First-principles data

Compound; Space group; System; Theory; Mean of the two principal surface stresses (tension positive) [N/m]
Ag2Na; Fd-3m, #227; (110) slab, a half layer of Ag termination above NaAg; DFT-r2SCAN; 0.2
SnGe3Te4; Pmn2_1, #31; (110) slab, a half layer of Te termination above Ge; r²SCAN+rVV10; 0.0
Cr2Te3; P-31c, #163; (10-10) slab, a half layer of Cr2Te4 termination above Cr3Te4; DFT-r2SCAN; 0.2
InAsS; P2_1/m, #11; (10-1) slab, S termination above As; r²SCAN+rVV10; 1.3
Al5Rh6Mg; Immm, #71; (011) slab, a half layer of Mg termination above Rh; DFT-r2SCAN; 2.4
CuFe2InSe4; I-42m; (001) surface, ending in half a plane of Fe over 2 Se; DFT-r2SCAN; -0.5
SnFe3Ge; R-3m, #166; (10-11) slab, FeGe termination above Sn; DFT-r2SCAN; 2.3
boron carbide (B13C2); -; (0001) slab, a half layer of B termination above 3 B; DFT-r2SCAN; 1.8
Ba2Ru7O18; P-1; (011) surface, ending in O (out of 3 O) over O, Ru, 2 O (out of 3 O) and Ru; DFT-r2SCAN; 0.1
C15 Fe2Sc; -; (111) slab, a half layer of Fe termination above Sc; DFT-r2SCAN; 1.8
α-Hf; -; (0001) slab, Hf termination above Hf; DFT-r2SCAN; 1.2
L21 FeCo2Ge; -; (111) slab, a half layer of Ge termination above Co; DFT-r2SCAN; 2.6
CuCaBaO3; C2/m, #12; (100) slab, BaCaO2 termination above Cu2O2; DFT-r2SCAN; 2.2
RhTaP; Pnma, #62; (100) slab, Ta termination above Rh; DFT-r2SCAN; -2.4
AlB2-type NbB2; P6/mmm, #191; (10-10) slab, a half layer of Nb termination above B; DFT-r2SCAN; 3.4
PtYAs; P6_3/mmc, #194; (10-10) slab, 0.5 Y (out of 2 Y) termination above Pt (out of PtAs), As (out of PtAs), 1.5 Y (out of 2 Y) and PtAs; DFT-r2SCAN; -0.7
ScPdGa; Pnma; (101) surface, ending in Ga over Pd; DFT-r2SCAN; 1.1
Co2UP2; P4/nmm, #129; (100) slab, Co2UP2 termination above Co2UP2; DFT-r2SCAN; 2.9
Fe3Y4B6; C2/m, #12; (001) slab, a half layer of Fe termination above 2 Y; DFT-r2SCAN; 0.6
Fe2VSn; Fm-3m; (110) surface, ending in Fe2VSn over Fe2VSn; DFT-r2SCAN; 2.2
La3RuSi3; C2/m; (20-1) surface, ending in La over La and La; DFT-r2SCAN; 1.3
CrB4; Pnnm, #58; (010) slab, B termination above B and Cr; DFT-r2SCAN; 4.7
orthorhombic NiSmO3; -; (100) slab, 2 O termination above Sm; DFT-r2SCAN; 1.2
Sr2LiSi3; Fddd, #70; (011) slab, LiSi termination above 2 Sr; DFT-r2SCAN; 0.4